At the transition-state theory on r2SCAN+rVV10 level, a single Bi adatom on bare NiSi(010), in the setting Pnma, whose b is the shortest axis (remark: this method missed its lab check on barriers; the thin slab distorts; the surface is metastable, as it has a lower form) shows a site-to-site jump frequency per path along the second-easiest direction at 25 °C of 6.9 s⁻¹, a site-to-site jump frequency per path along the second-easiest direction at 100 °C of 1300 s⁻¹, a site-to-site jump frequency per path along the second-easiest direction at 250 °C of 520000 s⁻¹ and a site-to-site jump frequency per path along the second-easiest direction at 400 °C of 1.4e+07 s⁻¹.
At the transition-state theory on RPBE with r2SCAN+rVV10's prefactor level, a Fe monomer on W(100) (remark: the same calculation in r2SCAN+rVV10 missed its lab check on barriers) shows a site-to-site jump frequency per path along the second-easiest direction at 25 °C of 2.3e-06 s⁻¹, a site-to-site jump frequency per path along the second-easiest direction at 100 °C of 0.011 s⁻¹, a site-to-site jump frequency per path along the second-easiest direction at 250 °C of 170 s⁻¹ and a site-to-site jump frequency per path along the second-easiest direction at 400 °C of 35000 s⁻¹.